Simulation summary

According to r²SCAN, P substituting for Ge (site 3 of 10) in Sn2Ge5 (Cm) (1 in 30) (remark: doubtful) has a ΔE_sub of 0.20 eV.

At the MS0 level, a neutral F vacancy defect (VF) in BaSiF₆ (Fm3̄m) (32-atom supercell) shows a calculated max. energy gap near E_F of 4.878 eV and a calculated E_LUMO − E_HOMO of 1.743 eV.